{"formula": "Na2Fe3Cl8", "sg": "R-3", "xc": "r²SCAN+U", "convex hull distance ΔE_hull [meV per atom]": 0.0, "density ρ [g/cm^3]": 2.74}